{"compound": "Ta3WRu2", "space_group": "Imma", "system": "(001) surface, 20.1 Å film", "method": "HSE06", "remark": "doubtful: it includes the strain energy of another functional's geometry", "surface energy [J/m²]": 3.12}